Simulation summary

Compound  Symmetry  Theory  Remark  ω_max(Γ) [cm-1]
Heusler MnCo2Si  Fm-3m  GGA-PBEsol  without LO-TO splitting  327